{"compound": "AlN (aluminum nitride)", "system": "pair made of Ca at the Al position and Ca at the Al position, net charge -1, electron spin 1/2, roughly Cs local symmetry", "method": "r²SCAN on HSE06 geometries", "net spin on all the Al atoms [electrons]": 0.00, "net spin on all the Ca atoms [electrons]": 0.05, "net spin on all the N atoms [electrons]": 0.96}